Calculated properties

crystal & case & method & remark & result \\
\hline
the aqueous equilibrium [MoO2(OH)2(H2O)] + C2H5NO2 ⇌ [MoO2(C2H4NO2)(OH)(H2O)] + H2O & ligand, in any protonation state: glycinate & r2SCAN-D4/SMD//B3LYP-D4 with 12 explicit outer waters & not checked against measurements, and ωB97M-V/SMD's mean absolute error on binding constants is 1.8 log units & log K at 25 °C -0.4 \\
the aqueous equilibrium [HfCl(OH)5]²⁻ + Cl⁻ + H⁺ ⇌ [HfCl2(OH)4]²⁻ + H2O & - & ωB97M-V/C-PCM//B3LYP-D4 with no outer waters and a literature proton hydration energy & not checked against measurements, and ωB97M-V/SMD's mean absolute error on binding constants is 8.1 log units & log K at 25 °C 10.4 \\
formation of [Hf(C$_{6}$H$_{5}$O$_{2}$)(OH)(H$_{2}$O)$_{5}$]²⁺ from [Hf(OH)$_{2}$(H$_{2}$O)$_{6}$]²⁺ and C$_{6}$H$_{6}$O$_{2}$ with release of 2 H$_{2}$O in aqueous solution & ligand, in any protonation state: catecholate & ωB97M-V/SMD//B3LYP-D4 with no outer waters & not checked against measurements, and ωB97M-V/SMD's mean absolute error on binding constants is 8.1 log units & log K at 25 °C 3.1; standard Gibbs free energy of reaction at 25 °C -18.0 kJ/mol \\
uptake of Cl⁻ and H⁺ by [PtCl(OH)₅]²⁻ in water to form [PtCl₂(OH)₄]²⁻ with loss of H₂O & - & PBE0-D3(BJ)/SMD//B3LYP-D4 with no outer waters and a literature proton hydration energy & not checked against measurements, and ωB97M-V/SMD's mean absolute error on binding constants is 8.1 log units & log K at 25 °C 16.8 \\
reaction [TeOF$_{2}$(OH)$_{3}$]⁻ + HF ⇌ [TeOF$_{3}$(OH)$_{2}$]⁻ + H$_{2}$O in aqueous solution & - & ωB97M-V/SMD//B3LYP-D4 with 12 explicit outer waters & not checked against measurements, and ωB97M-V/SMD's mean absolute error on binding constants is 1.8 log units & log K at 25 °C 2.5; standard Gibbs free energy of reaction at 25 °C -14.5 kJ/mol \\
reaction [TaO(OH)$_{3}$(H$_{2}$O)$_{2}$] + C$_{2}$F$_{3}$O$_{2}$⁻ + H⁺ ⇌ [Ta(C$_{2}$F$_{3}$O$_{2}$)(OH)$_{4}$(H$_{2}$O)] + H$_{2}$O in aqueous solution & ligand, in any protonation state: trifluoroacetate & ωB97M-V/SMD//B3LYP-D4 with no outer waters and a literature proton hydration energy & not checked against measurements, and ωB97M-V/SMD's mean absolute error on binding constants is 8.1 log units & log K at 25 °C 4.7; standard Gibbs free energy of reaction at 25 °C -26.5 kJ/mol \\
reaction [VO(OH)$_{3}$] + H$_{4}$SiO$_{4}$ ⇌ [VO(H$_{3}$SiO$_{4}$)(OH)$_{2}$] + H$_{2}$O in aqueous solution & ligand, in any protonation state: silicate & ωB97M-V/C-PCM//B3LYP-D4 with no outer waters & not checked against measurements, and ωB97M-V/SMD's mean absolute error on binding constants is 8.1 log units & log K at 25 °C 0.0 \\
[Ti(OH)$_{4}$(H$_{2}$O)$_{2}$](aq) + C$_{10}$H$_{16}$N$_{2}$O$_{8}$ ⇌ [Ti(C$_{10}$H$_{12}$N$_{2}$O$_{8}$)(H$_{2}$O)](aq) + 5 H$_{2}$O & ligand, in any protonation state: ethylenediaminetetraacetate & PBE0-D3(BJ)/SMD//B3LYP-D4 with 12 explicit outer waters & not checked against measurements, and ωB97M-V/SMD's mean absolute error on binding constants is 1.8 log units & log K at 25 °C 22.6 \\
formation of [Hf(HO$_{2}$)(OH)(H$_{2}$O)$_{5}$]²⁺ from [Hf(OH)$_{2}$(H$_{2}$O)$_{6}$]²⁺ and H$_{2}$O$_{2}$ with release of 2 H$_{2}$O in aqueous solution & ligand, in any protonation state: peroxide & ωB97M-V/SMD//B3LYP-D4 with 12 explicit outer waters & not checked against measurements, and ωB97M-V/SMD's mean absolute error on binding constants is 1.8 log units & log K at 25 °C 4.6; standard Gibbs free energy of reaction at 25 °C -26.3 kJ/mol \\
reaction [MoO$_{3}$(OH)]⁻ + H$_{4}$SiO$_{4}$ ⇌ [MoO$_{3}$(H$_{3}$SiO$_{4}$)]⁻ + H$_{2}$O in aqueous solution & ligand, in any protonation state: silicate & ωB97M-V/SMD//B3LYP-D4 with 12 explicit outer waters & not checked against measurements, and ωB97M-V/SMD's mean absolute error on binding constants is 1.8 log units & log K at 25 °C 1.2; standard Gibbs free energy of reaction at 25 °C -6.8 kJ/mol \\
uptake of one C₆H₆O₂ molecule by [NbO(OH)₃(H₂O)₂](aq) to produce [NbO(C₆H₅O₂)(OH)₂(H₂O)](aq) with loss of 2 H₂O & ligand, in any protonation state: catecholate & LC-ωPBE-D3(BJ)/SMD//B3LYP-D4 with no outer waters & not checked against measurements, and ωB97M-V/SMD's mean absolute error on binding constants is 8.1 log units & log K at 25 °C 3.4 \\
the aqueous equilibrium [MoO2(OH)2(H2O)] + C6H8O7 ⇌ [MoO2(C6H7O7)(OH)] + 2 H2O & ligand, in any protonation state: citrate & PBE0-D3(BJ)/SMD//B3LYP-D4 with 12 explicit outer waters & not checked against measurements, and ωB97M-V/SMD's mean absolute error on binding constants is 1.8 log units & log K at 25 °C 7.6 \\